Computed values

| compound | symmetry | functional | density [g/cm³] | mean distance to the nearest neighbour [Å] | lattice constant a [Å] | lattice constant c [Å] | mean distance from the Cd site to its 4 nearest neighbours [Å] |
|---|---|---|---|---|---|---|---|
| CdZn2O3 | P63mc | r2SCAN | 6.120 | 1.993 | 3.324 | 16.52 | 2.161 |